Computed values

Si(100)-(2×1), with one H on each dimer atom, after replacing 0.8 H per nm² by Cl, 1.18 nm² cell by r2SCAN+rVV10 (remark: from a provisional projection) => baseline mean ICOHP per surviving Si–Si back bond, prior to modification, surface Si that goes on to bond 1 added Cl -5.35 eV, ⟨ICOHP⟩ of intact Si–Si backbonds, after modification, surface Si with 1 added Cl -5.35 eV